When CsMgUBr6 in P-31c is calculated with r²SCAN+U, the net spin moment is 0.3 μ_B/atom.